First-principles data

Q: What does r2SCAN meta-GGA give for glassy (Ta₂O₅)₀.₇₇(Al₂O₃)₀.₂₃ (remark: a learned potential made the glass)?
A: The static dielectric constant is 15.5.

Task: estimate the r2SCAN with HSE06's shift result for glassy (La₂O₃)₀.₃₄₂(TiO₂)₀.₃₆₂(ZrO₂)₀.₂₉₅ (remark: a learned potential made the glass).
Answer: calculated optical band gap E_g from the Tauc plot 4.66 eV and refractive index at 633 nm 2.138

Task: estimate the r2SCAN meta-GGA result for amorphous Ni70Mo30 (remark: a learned potential made the glass).
Answer: mass density 9.571 g cm⁻³, average atomic coordination 12.2, average bond length d_avg 2.569 angstrom and energy of formation 0.131 eV atom⁻¹

Task: estimate the r2SCAN+rVV10 result for glassy (SiO₂)₀.₄₉₇(B₂O₃)₀.₂₄₂(ZnO)₀.₂₆₁ (remark: a learned potential made the glass).
Answer: mass density 2.665 g cm⁻³, Young's modulus of elasticity 54.0 GPa, mean number of nearest neighbours around a cation 3.67, average bond length d_avg 1.622 angstrom and energy of formation -2.56 eV atom⁻¹

Q: What does r2SCAN meta-GGA give for glassy (ZrO₂)₀.₉₃₆(Al₂O₃)₀.₀₃₂(Y₂O₃)₀.₀₃₂ (remark: a learned potential made the glass)?
A: The static dielectric constant is 24.9.

Q: What does r2SCAN+rVV10 give for glassy Si₀.₇₁Al₀.₂₉O₀.₅₅₄N₀.₈₆₇ (remark: a learned potential made the glass)?
A: The mass density is 2.895 g cm⁻³, the Young's modulus of elasticity is 179 GPa, the mean number of nearest neighbours around a cation is 4.03, the average bond length d_avg is 1.746 angstrom and the energy of formation is -1.79 eV atom⁻¹.

Q: What does r2SCAN with HSE06's shift give for amorphous Al55Hf45 oxide (remark: a learned potential made the glass)?
A: The calculated optical band gap E_g from the Tauc plot is 5.80 eV and the refractive index at 633 nm is 1.888.

Q: What does r2SCAN with HSE06's shift give for glassy (ZrO₂)₀.₄₉₁(La₂O₃)₀.₁₃₈(SiO₂)₀.₂₅₂(Y₂O₃)₀.₁₁₉ (remark: a learned potential made the glass)?
A: The calculated optical band gap E_g from the Tauc plot is 5.46 eV and the refractive index at 633 nm is 1.998.